Simulation summary

Y6NSe3S2 [C2/m] by r²SCAN => avg. Bader charge (Y) 1.71 e, avg. Bader charge (N) -2.15 e, avg. Bader charge (Se) -1.51 e, avg. Bader charge (S) -1.79 e
BiSn<sub>4</sub>Ba [Immm, orthorhombic] by r²SCAN => DOS at the Fermi level 0.52 per eV per atom